Simulation summary

[HISS] V_Si + H near the interface of an amorphous SiO2 film on amorphous InGaZnO4, at a depth of 1.8 Å in amorphous SiO2 from interface 1 (remark: one site in one model; a metastable level in HSE06; includes a wider rearrangement of the stack; the same calculation in HSE06 missed its lab check): (+1/0) charge transition level above the VBM of amorphous InGaZnO4 = 2.86 eV, (0/-1) charge transition level above the VBM of amorphous InGaZnO4 = 2.17 eV
[r2SCAN+rVV10] hydroxylated α-cristobalite SiO2(101) (single silanols, 4.9 OH/nm²), band of the bend of CH bonded to two C and Hf (mixed with the C-C stretch of CH bonded to two C and Hf; the highest in wavenumber of 6 such; 4 modes per cell) at the reacting site before the step O-Hf(C5H5)2Cl* + H2O → O-Hf(C5H5)2(OH)* + HCl (earlier: HfCp2Cl2 binds at O-H and loses Cl as HCl), A_cell = 1.6 nm² (remark: such values missed their lab check in r2SCAN+rVV10): intensity-weighted band center in the harmonic approximation = 1466 cm-1, ω_harm (D in place of H) = 1352 cm-1
[r²SCAN] a-In–Ga–Zn–O with cation ratio In:Ga:Zn = 3:2:1, In atom (bonded to 4 O; to 5 O without the defect; 2.33 Å from the defect) at an O vacancy holding two H (charge +2; as one H on metal and a hydroxyl; the missing O was bonded to 1 In, 1 Ga and 1 Zn; nearest metals Zn at 1.9 Å, Ga at 1.9 Å, In at 2.3 Å, Ga at 3.3 Å and In at 3.7 Å) (remark: such values missed their lab check, which had only other elements; a learned potential made the glass): C_Q (e²qQ/h) of ¹¹⁵In = -210 MHz, asymmetry parameter of the nuclear quadrupole interaction = 0.51
[r2SCAN+rVV10] SiH3(NiPr2) on the hydroxylated (001) facet of monoclinic-phase HfO2 bearing 7.6 bridging OH nm⁻², molecular adsorption, coverage 0.95 nm⁻² (remark: not checked against measurements): adsorption energy, defined as E(adsorbate/surface) − E(surface) − E(free adsorbate) = -1.07 eV
[r2SCAN+rVV10] MFM capacitor at V = 0 (film: Pca21 ZrO2 (001), both electrodes: TiN (111) with Ti termination), 8 cation planes thick, rock-salt TiN strained to fit the film, abrupt single-domain model, polarization counted from cubic fluorite, with 1/2 N added for each outermost cation at its top interface, polarized away from the top interface, planes counted from the interface that the polarization points away from (remark: not checked against measurements): plane-resolved DOS at E = EF in cation plane no. 1 = 0.066 per eV per cation, plane-resolved DOS at E = EF in cation plane no. 2 = 0.0059 per eV per cation, plane-resolved DOS at E = EF in cation plane no. 3 = 0.00072 per eV per cation, plane-resolved DOS at E = EF in cation plane no. 4 = 0.00073 per eV per cation, plane-resolved DOS at E = EF in cation plane no. 5 = 0.0037 per eV per cation, plane-resolved DOS at E = EF in cation plane no. 6 = 0.042 per eV per cation
[r2SCAN+rVV10] HfAl2O5 with an amorphous structure, reaction Al-O + H2 → Al-H + H-O of one molecule with one Al-O bond, single typical site, bond length 1.79 Å, target Al coordination: 4 O, leaving O coordination: 1 Al and 2 Hf, angles to the bond at O: 120°, 128° (remark: not checked against measurements; a learned potential made the glass; the search is unsure in glasses with a metal): pre-reactive complex energy relative to the separated reactants (free molecule and empty glass) = 0.22 eV
[DD-PBE0 on r2SCAN geometries] Mo_i in amorphous La2Si2O7, q = 0 e, averaged over the simulation cells (remark: not checked against measurements; a learned potential made the glass): migration barrier over 10 Å from the lowest-energy site = 2.84 eV
[HISS] diamond cubic silicon, complex formed by a substitutional Sn impurity and a substitutional Ga impurity (SnSi–GaSi), total magnetic moment 0 μB for q = +1 and 1 μB for q = 0 (remark: one charge would lose its carrier to a band; such values missed their lab check): relaxation energy in charge state +1, from the equilibrium geometry of charge state 0 = 0.09 eV, Huang–Rhys factor S for relaxation in charge state +1 from the geometry of charge state 0 = 5.4, effective phonon energy ħΩ in charge state +1, along the +1/0 configuration coordinate = 17 meV, relaxation energy in charge state 0, from the equilibrium geometry of charge state +1 = 0.15 eV, Huang–Rhys factor S for relaxation in charge state 0 from the geometry of charge state +1 = 6.6, effective phonon energy ħΩ in charge state 0, along the +1/0 configuration coordinate = 22 meV
[rev-vdW-DF2] BH3(ads) on Br-precovered Mo(321) with an Br areal density of 7.2 × 10^14 cm⁻², lateral cell area: 1.11 nm² (remark: this method missed its lab check on clean surfaces): energy of adsorption (negative = exothermic) = -2.42 eV, coverage-induced change in adsorption energy from the clean surface (positive if weaker) = 0.46 eV
[PBEsol ΔSCF on r2SCAN+rVV10 geometries] bare Ru(0001), F atom (bonded to Ta; F-Ta 1.88 Å) of intact adsorbed TaF5, coverage 0.99 per nm² (remark: not checked against measurements; a charge-transfer final state, so the main line may lie higher): ΔEB(F 1s) + Φ(adsorbate-free surface), relative to the average over 5 F bonded to Ta in gaseous TaF5 = -3.85 eV
[HSE06] N on O's site near the interface of Al2O3 on GaN(0001), 1.1 Å into the amorphous Al2O3 from interface 1, the Ga face, (0001), of GaN against Al2O3, at a site bonded to 2 Al + 1 Ga (remark: one site in one model; its depth differs with its charge): net spin magnetic moment in charge state +2 = 1 Bohr magnetons, length of the shortest bond formed by the N atom, with O, charge state +2 = 1.381 Å, IAO charge of the N atom, charge state +2 = -0.29 e, maximum Hirshfeld spin moment on a single atom (N), charge state +2 = 0.68 Bohr magnetons
[rev-vdW-DF2] the reaction NiCl2* → NiCl* + Cl* on Ni/Si-terminated NiSi(111) precovered with 7.8 Ni per nm², 1.16 nm² cell (remark: this method missed its lab check on clean surfaces' barriers; the barrier may be too high, as the path starts above the reactants' lowest state; the saddle has no imaginary mode on a rigid slab; the clean surface's value is doubtful): change in transition-state energy from the clean surface, with both energies relative to the gas = -0.27 eV